First-principles data

GGA-PBEsol predicts that B₅N₂P₂As (space group R3m, no. 160) has a lowest ω_opt(Γ) (< 0 if imaginary) of 129.8 cm⁻¹.
GGA-PBEsol gives platinum cadmium oxide (Pt₃CdO₆) (space group Cmmm, no. 65) a lowest ω_opt(Γ) (< 0 if imaginary) of 103.6 cm⁻¹, a lattice thermal conductivity at 300 K, averaged over x, y and z of 41.78 W m-1 K-1 and a mean phonon thermal conductivity κph at 300 K, excluding phonon-isotope scattering of 42.94 W m-1 K-1.
GGA-PBEsol gives intermetallic V₃Mo₅ (space group P4/mmm, no. 123) ((001)-plane biaxial strain: -1%) a lowest ω_opt(Γ) (< 0 if imaginary) of 72.98 cm⁻¹.
MACE-MPA-0 (machine-learned potential) gives intermetallic LaYCdZn (space group P4mm, no. 99) a lowest ω_opt(Γ) (< 0 if imaginary) of 70.85 cm⁻¹.
rVV10 predicts that hafnium platinum sulfide (HfPt₃S₈) (space group P-3m1, no. 164) (in the TiPt₃S₈ lattice) has a lowest ω_opt(Γ) (< 0 if imaginary) of 24.76 cm⁻¹.
GGA-PBEsol predicts that cubic SrF₂ has a lowest ω_opt(Γ) (< 0 if imaginary) of 215.2 cm⁻¹.
GGA-PBEsol predicts that lithium ruthenium bismuth oxide (LiRuBi₂O₆) (space group R3, no. 146) (remark: not the ground state) has a lowest ω_opt(Γ) (< 0 if imaginary) of 87.99 cm⁻¹.
r²SCAN gives CaCu₂SiSe₄ (space group I-42m, no. 121) (in the CaCu₂SiS₄ lattice) a lowest ω_opt(Γ) (< 0 if imaginary) of -52.86 cm⁻¹.
rigid-ion Morse (force field) predicts that calcium zinc oxide (CaZn₃O₄) (space group R-3m, no. 166) has a lowest ω_opt(Γ) (< 0 if imaginary) of 103.7 cm⁻¹.
r²SCAN gives Ba2HfPtO6 (space group Fm-3m) a lowest ω_opt(Γ) (< 0 if imaginary) of 120.7 cm⁻¹, a lattice thermal conductivity at 300 K, averaged over x, y and z of 9.279 W m-1 K-1 and a mean phonon thermal conductivity κph at 300 K, excluding phonon-isotope scattering of 9.334 W m-1 K-1.
r²SCAN gives gold indium bismuth antimonide (Au₂In₂BiSb) (space group P-4m2, no. 115) ((001) biaxial strain, ε∥ = +3%, ε⊥ = 0) a lowest ω_opt(Γ) (< 0 if imaginary) of 31.51 cm⁻¹.
SevenNet-0 (machine-learned potential) predicts that K₂BiOF₅ (space group I4mm, no. 107) has a lowest ω_opt(Γ) (< 0 if imaginary) of -47.71 cm⁻¹.
HSE gives CsAg₂ScP₂O₈ (space group P-3m1, no. 164) (in the CsK₂ScP₂O₈ lattice) a lowest ω_opt(Γ) (< 0 if imaginary) of -149.0 cm⁻¹.
PET-OMat-S (machine-learned potential) predicts that copper zirconium phosphide (Cu₂ZrP₂) (space group P-3m1, no. 164) (ε_[0001] = +1.5%, uniaxial) has a lowest ω_opt(Γ) (< 0 if imaginary) of 105.1 cm⁻¹.
MACE-MPA-0 (machine-learned potential) gives zirconium vanadium carbide (ZrVC₂) (space group P6₃/mmc, no. 194) (remark: doubtful: it relaxed to a cell whose proportions differ from the given one's by over 8%) a lowest ω_opt(Γ) (< 0 if imaginary) of 135.9 cm⁻¹.
PET-MAD-S 1.6 (machine-learned potential) gives ScCuGa2 (space group R-3m) a lowest ω_opt(Γ) (< 0 if imaginary) of 109.9 cm⁻¹.